First-principles data

- Ru$_4$Pb$_3$Si (#146): PET-MAD-S 1.6 (machine-learned potential) G$_{VRH}$ 41.88 GPa, modulus of elasticity (Hill average) 111.9 GPa, elastic modulus C$_{11}$ 179.0 GPa, elastic modulus C$_{12}$ 99.19 GPa, elastic modulus C$_{13}$ 60.27 GPa, elastic modulus C$_{33}$ 225.1 GPa
- GeSnSeTe (#160): PET-OMat-S (machine-learned potential) G$_{VRH}$ 16.81 GPa, modulus of elasticity (Hill average) 42.33 GPa, elastic modulus C$_{11}$ 65.42 GPa, elastic modulus C$_{12}$ 19.25 GPa, elastic modulus C$_{13}$ 20.32 GPa, elastic modulus C$_{33}$ 30.57 GPa